1. the reaction MoCp2Cl2* → Mo(cyclo[CCHCHCHCH])CpCl2* + H* on Mo(110) precovered with 5.7 CH3 per nm², 1.75 nm² cell: harmonic transition-state theory on optB88-vdW//rev-vdW-DF2 (remark: the same calculation in rev-vdW-DF2 missed its lab check on clean surfaces' barriers; any barrier to entering the layer is left out; may be too fast, as any rise to the separated fragments isn't counted) common logarithm of the reaction probability per surface collision from the gas phase at 300 °C, layer blocking not included 0.0
2. the reaction SiF4* → SiF3* + F* on Ru/Si-terminated CsCl-type RuSi(110) precovered with 12.3 F per nm², 0.97 nm² cell: harmonic transition-state theory on r²SCAN+rVV10//rev-vdW-DF2 (remark: the same calculation in rev-vdW-DF2 missed its lab check on clean surfaces' barriers; the layer has a lower arrangement that the search missed; the surface itself rearranges; counts from the reactant's rearranged layer; may include a further rebuilding of the surface) common logarithm of the reaction probability per surface collision from the gas phase at 300 °C, layer blocking not included -17.3
3. reaction Rh(acac)3* → Rh(acac)2* + acac* on Rh(111) precovered with 3.8 CO per nm², 1.57 nm² cell, acac: acetylacetonate: harmonic transition-state theory on optB88-vdW//rev-vdW-DF2 (remark: the same calculation in rev-vdW-DF2 missed its lab check on clean surfaces' barriers; any barrier to entering the layer is left out; DFT didn't follow the whole path; may be too fast, as any rise to the separated fragments isn't counted) common logarithm of the reaction probability per surface collision from the gas phase at 300 °C, layer blocking not included 0.0
4. chd* → cyclo[CH₂CHCHCHCHCH]* + H* on Ru(0001) at a CH₂CHCHCH₂ precoverage of 2.0 nm⁻², 1.02 nm² cell, chd: 1,3-cyclohexadiene: harmonic transition-state theory on RPBE//rev-vdW-DF2 (remark: the barrier may be too high, as the path starts above the reactants' lowest state; any barrier to entering the layer is left out; may be too fast, as any rise to the separated fragments isn't counted) common logarithm of the reaction probability per surface collision from the gas phase at 300 °C, layer blocking not included -7.8
5. the reaction Co(CH2CHCH2)(CO)3* → Co(CH2CHCH2)(CO)2* + CO* on Si-terminated CoSi2(111) precovered with 8.1 Cl per nm², 1.49 nm² cell: harmonic transition-state theory on optB88-vdW//rev-vdW-DF2 (remark: the same calculation in rev-vdW-DF2 missed its lab check on clean surfaces' barriers; the layer rearranges into a higher form than its reference, and a lower one may exist; the barrier may be far too high, as the top wasn't joined to the reactant; any barrier to entering the layer is left out; no saddle, as the path falls straight to the products; may be too fast, as any rise to the separated fragments isn't counted) common logarithm of the reaction probability per surface collision from the gas phase at 300 °C, layer blocking not included -4.3
6. the reaction SiH3N(CH3)2* → SiH2N(CH3)2* + H* on Co/Si-terminated CoSi(100) precovered with 1.9 (Cp) per nm², 1.56 nm² cell: harmonic transition-state theory on rev-vdW-DF2 (remark: this method missed its lab check on clean surfaces' barriers; may be too fast, as any rise to the separated fragments isn't counted) common logarithm of the reaction probability per surface collision from the gas phase at 300 °C, layer blocking not included 0.0
7. CH₃CH(CH₃)OH* → CH₃CH(CH₃)O* + H* on Ir(111) already carrying 2.9 × 10¹⁴ CH₂CHCH₂/cm², A = 1.03 nm²: harmonic transition-state theory on optB88-vdW//rev-vdW-DF2 (remark: the same calculation in rev-vdW-DF2 missed its lab check on clean surfaces' barriers; any barrier to entering the layer is left out; may be too fast, as any rise to the separated fragments isn't counted) common logarithm of the reaction probability per surface collision from the gas phase at 300 °C, layer blocking not included -2.9
8. reaction Cu(dmap)2* → Cu(CH3N(CH3)CH2CH(CH2)O)(dmap)* + H* on Al-terminated θ-CuAl2(001) precovered with 16.4 H per nm², 1.83 nm² cell, dmap: 1-dimethylamino-2-propoxide: harmonic transition-state theory on rev-vdW-DF2 (remark: this method missed its lab check on clean surfaces' barriers; the barrier may be far too high, as the path may not begin at the reactant's lowest pose; the surface itself rearranges; the layer rearranges into a higher form than its reference, and a lower one may exist; may include a further rebuilding of the surface; may be too fast, as any rise to the separated fragments isn't counted) common logarithm of the reaction probability per surface collision from the gas phase at 300 °C, layer blocking not included -4.8
9. WOCl₄(ads) → WOCl₃(ads) + Cl(ads) on Si-terminated tetragonal WSi₂(112), CH₃-precovered at 4.8 nm⁻², A = 1.24 nm²: harmonic transition-state theory on r²SCAN+rVV10//rev-vdW-DF2 (remark: the same calculation in rev-vdW-DF2 missed its lab check on clean surfaces' barriers; the surface itself rearranges; the layer rearranges into a higher form than its reference, and a lower one may exist; DFT didn't follow the whole path; may be too fast, as any rise to the separated fragments isn't counted) common logarithm of the reaction probability per surface collision from the gas phase at 300 °C, layer blocking not included -8.7
10. elementary step AlH(CH₃)₂* → AlH(CH₃)* + CH₃* on NiAl(110) (Al/Ni termination) precovered with 3.7 Cp per nm², A = 1.64 nm²: harmonic transition-state theory on rev-vdW-DF2 (remark: this method missed its lab check on clean surfaces' barriers; the barrier may be far too high, as the path may not begin at the reactant's lowest pose; any barrier to entering the layer is left out) common logarithm of the reaction probability per surface collision from the gas phase at 300 °C, layer blocking not included -1.1
11. reaction TiCpCl3* → TiCl3* + (Cp)* on Al-terminated γ-TiAl(110) precovered with 6.6 H per nm², A = 1.37 nm²: harmonic transition-state theory on optB88-vdW//rev-vdW-DF2 (remark: the same calculation in rev-vdW-DF2 missed its lab check on clean surfaces' barriers; counts from the reactant's rearranged layer; the top may be too high, as its layer is in a higher form than the reactant's; DFT didn't follow the whole path; may be too fast, as any rise to the separated fragments isn't counted) common logarithm of the reaction probability per surface collision from the gas phase at 300 °C, layer blocking not included 0.0
12. reaction Ru(dmbd)(CO)3* → Ru(dmbd)(CO)2* + CO* on Al-terminated RuAl(100) precovered with 1.2 dmbd per nm², 1.61 nm² cell, dmbd: 2,3-dimethylbutadiene: harmonic transition-state theory on rev-vdW-DF2 (remark: this method missed its lab check on clean surfaces' barriers; the barrier may be far too high, as the path may not begin at the reactant's lowest pose; the saddle has no imaginary mode on a rigid slab; any barrier to entering the layer is left out; may be too fast, as any rise to the separated fragments isn't counted) common logarithm of the reaction probability per surface collision from the gas phase at 300 °C, layer blocking not included -4.1
13. reaction Ti(N(CH3)2)2Cl2* → Ti(CH3NCH2)(N(CH3)2)Cl2* + H* on Si-terminated C54-TiSi2(111) precovered with 3.7 N(CH3)2 per nm², A = 1.36 nm²: harmonic transition-state theory on RPBE//rev-vdW-DF2 (remark: may be too fast, as any rise to the separated fragments isn't counted) common logarithm of the reaction probability per surface collision from the gas phase at 300 °C, layer blocking not included -22.9
14. reaction Si2Cl6* → 2 SiCl3* on Si-terminated IrSi(011) (axes b < a < c) precovered with 19.1 Ir per nm², A = 1.57 nm²: harmonic transition-state theory on r²SCAN+rVV10//rev-vdW-DF2 (remark: the same calculation in rev-vdW-DF2 missed its lab check on clean surfaces' barriers; DFT didn't follow the whole path; the saddle is mainly another motion than the bond's breaking; may be too fast, as any rise to the separated fragments isn't counted) log10 of the reaction probability per incident gas molecule at 300 °C -1.4
15. Mo(CO)₆* → Mo(CO)₅* + CO* on silicon-terminated tetragonal MoSi₂(112) with 19.4 preadsorbed Mo/nm², A = 1.65 nm²: harmonic transition-state theory on rev-vdW-DF2 (remark: this method missed its lab check on clean surfaces' barriers; only an estimate, as no saddle converged; may be too fast, as any rise to the separated fragments isn't counted) log10 of the reaction probability per incident gas molecule at 300 °C 0.0
16. HCl* → Cl* + H* elementary step on the (10-12) facet of NbSi₂ (Si termination, 13.7 O/nm² precoverage), A = 1.53 nm²: harmonic transition-state theory on optB88-vdW//rev-vdW-DF2 (remark: the same calculation in rev-vdW-DF2 missed its lab check on clean surfaces' barriers; the layer has a lower arrangement that the search missed; the surface itself rearranges; counts from the reactant's rearranged layer; the top may be too high, as its layer is in a higher form than the reactant's; may include a further rebuilding of the surface; a lower path, on which other bonds change too, may exist; any barrier to entering the layer is left out; no saddle, as the path falls straight to the products) common logarithm of the reaction probability per surface collision from the gas phase at 300 °C, layer blocking not included -0.4